[r2SCAN] In2O3: In2O3 with 1 Al, 1 N and 2 H added, and 1 In removed, in charge state −1, structure 30bd1e: energy referenced to the starting point = -1.35 eV
[r²SCAN+rVV10] F6InY (Amm2, orthorhombic): CBM effective mass = 0.63 m_e
[r2SCAN] Mo3Be (Pm-3n): formation enthalpy = 0.0 eV per atom
[r2SCAN] AuGaHf (P-6m2, hexagonal): volume = 18 Å³ per atom
[PBEsol] Si: silicon with 1 B, 1 P and 1 H added, and 1 Si removed, in charge state +1, structure 64f00c: energy referenced to the starting point = -1.06 eV
[r2SCAN] LaSi (Cmcm, orthorhombic): formation enthalpy = -0.8 eV per atom; vs experiment: LaSi (Pnma): formation enthalpy = -130 kJ/mol (298 K)
[PBEsol] GaN: GaN with 1 C and 1 O added, and 1 N removed, in charge state +2, structure e4ed87: energy referenced to the starting point = -1.19 eV
[learned potential, on a structure that it relaxed and DFT didn't] ThCr2Si2-type Co2PrSi2 (I4/mmm, tetragonal), (001) slab: MLIP adsorption energy of C (MLIP-relaxed structure, no DFT relaxation) = 2.21 eV, E_ads of CH3 (MLIP energy and geometry, no DFT relaxation) = 0.07 eV, E_ads(C) − E_ads(CH3) (ML potential energies and geometry, not DFT-relaxed) = 2.13 eV